formula	space group	functional	result
La-Co-Sn compound La$_5$CoSn	P4/mmm	r2SCAN	logarithmic derivative of the magnetic moment with respect to volume 2.20; bulk modulus (K) 40.4 GPa
indium tantalum niobium sulfide (In$_2$Ta$_2$NbS$_6$)	R32	r2SCAN	bulk modulus 33 GPa
K2DyTmSe4	P2/m	r2SCAN+rVV10	cell volume per atom 28 Å^3/atom
ThBiSb	P4/nmm	r2SCAN+rVV10	ε″ (interband, 3 eV) 18; ε″ (interband, 5 eV) 11
Cs2Cr2O7	P-1	r2SCAN	mean Bader atomic volume of cesium 35.8 Å³; mean Bader atomic volume of chromium 7.5 Å³; mean Bader atomic volume of oxygen 18.9 Å³
DyCuSn	P63mc	r2SCAN	plasma energy 2.01 eV; r.m.s. Fermi speed 5.35 ×10⁵ m/s; bulk resistivity × electron mean free path 72.5 ×10⁻¹⁶ Ω m²; minimum plasma frequency 1.33 eV; ω$_p$,max 2.27 eV; ρ$_{0λ}$ along the best axis 58.7 ×10⁻¹⁶ Ω m²
Zr-Ir-Ga compound Zr$_3$IrGa$_3$	Cmcm	r2SCAN	ε″ (interband, 0.5 eV) 72; ε″ (interband, 0.75 eV) 45; ε″ (interband, 1 eV) 32; ε″ (interband, 1.25 eV) 28; ε″ (interband, 1.5 eV) 24; ε″ (interband, 2 eV) 17
lanthanum aluminum oxide	P-1	r2SCAN shifted to the HSE06 gap	direct absorption onset at α = 1 μm⁻¹ 6.28 eV; computed absorption onset relative to the band gap 0.26 eV; direct absorption onset at α = 10 μm⁻¹ 6.56 eV; linear absorption coefficient (direct transitions, 589 nm) 0.00 per μm; maximum theoretical PV efficiency for a 0.5-micrometer-thick absorber (direct absorption only) 0.0 %
Ca-Pd-Sn compound Ca$_4$Pd$_4$Sn$_3$	C2/c	r2SCAN	average partial charge on calcium by Bader partitioning 1.39 e; average partial charge on palladium by Bader partitioning -1.09 e; average partial charge on tin by Bader partitioning -0.40 e
U-Co-Ga compound UCoGa	P-62m	r2SCAN	electron occupation of the 4s subshell per gallium atom 1.0; occupied Ga 4s band centre relative to E$_F$ -6.67 eV; electron occupation of the 4p subshell per gallium atom 2.0; occupied Ga 4p band centre relative to E$_F$ -2.80 eV
VSbO$_2$	C2/m	r2SCAN+U	ε″ (interband, 0.5 eV) 24; ε″ (interband, 0.75 eV) 23; ε″ (interband, 1 eV) 17; ε″ (interband, 1.25 eV) 11; ε″ (interband, 1.5 eV) 7.5; ε″ (interband, 2 eV) 4.1
Na2LiNi3O6	P-1	HSE06	maximum absolute local magnetic moment on Ni (atomic-sphere integration) 0.91 μB; maximum absolute local magnetic moment on O (atomic-sphere integration) 0.13 μB
CaRb$_2$I$_2$Br$_2$	I4/mmm	r2SCAN shifted to the HSE06 gap + spin-orbit coupling	direct absorption onset at α = 1 μm⁻¹ 4.79 eV; computed absorption onset relative to the band gap 0.07 eV; direct absorption onset at α = 10 μm⁻¹ 5.29 eV; linear absorption coefficient (direct transitions, 589 nm) 0.00 per μm; maximum theoretical PV efficiency for a 0.5-micrometer-thick absorber (direct absorption only) 0.0 %
magnesium nickel indium germanide (Mg$_3$NiIn$_3$Ge$_2$)	P-62m	r2SCAN	bare Drude plasma energy 4.19 eV; lowest of the three principal unscreened plasma energies 3.19 eV; position of the lowest plasmon resonance 13.37 eV; localized surface plasmon resonance quality factor −ε$_1$/ε$_2$ at 633 nm 0.03; percentage of solar radiation absorbed by an opaque slab 36 %; daylight transmittance of a 10 nm film 11 %
Sc8CSe3S3	R-3m	r2SCAN	real relative permittivity (n² − k²) at 633 nm -2.4; imaginary permittivity ε″ at 633 nm 7.9
Sc$_5$PTe$_4$	R-3m	r2SCAN	electron occupation of the 3d subshell per scandium atom 1.9; occupied Sc 3d band centre relative to E$_F$ -2.86 eV; electron occupation of the 3p subshell per phosphorus atom 4.1; occupied P 3p band centre relative to E$_F$ -3.53 eV; electron occupation of the 5s subshell per tellurium atom 1.7; occupied Te 5s band centre relative to E$_F$ -12.81 eV